Calculated properties

Ni substituting for one Rh atom at a depth of 4.3 Å in Al/Rh-terminated RhAl(110) by rev-vdW-DF2 -> Ni height above the topmost atoms of the clean surface -4.34 Å, distance of Ni from the ideal lattice position 0.00 Å, distance from the nickel atom to its nearest aluminum neighbor 2.57 Å, distance from the nickel atom to its nearest rhodium neighbor 2.93 Å, Bader charge on Ni -1.02 e, largest atomic displacement in the host lattice 0.03 Å
single Ni_Si defect 4.6 Å beneath the Si-terminated NiSi₂(111) surface by rev-vdW-DF2 -> Ni height above the topmost atoms of the clean surface -4.64 Å, distance of Ni from the ideal lattice position 0.03 Å, distance between Ni and its nearest Ni neighbour 2.45 Å, distance from the nickel atom to its nearest silicon neighbor 2.54 Å, Bader charge on Ni -0.12 e, largest atomic displacement in the host lattice 0.17 Å
Si-terminated CoSi₂(111) slab with one Ni atom substituted for Si in its uppermost atomic plane, off-site relaxation of Ni by rev-vdW-DF2 -> Ni height above the topmost atoms of the clean surface -2.14 Å, distance of Ni from the ideal lattice position 2.14 Å, distance from the nickel atom to its nearest silicon neighbor 2.42 Å, distance from the nickel atom to its nearest cobalt neighbor 2.55 Å, Bader charge on Ni -0.17 e, largest atomic displacement in the host lattice 0.28 Å